Calculations on a neutral vacant Co site (Va_Co) in tetragonal Al1 Co4 Fe3 (space group P4/mmm, #123) (under cobalt-rich conditions) with DFT-r2SCAN yield a formation energy of 1.99 eV.
Calculations on the (0 1 0) surface of monoclinic Ba1 Ir1 O3 (space group C2/c, #15) (a half-occupied layer of Ba2Ir2 termination above O) with DFT-r2SCAN yield a moment within spheres of topmost atoms (Ir) of 0.00 μB.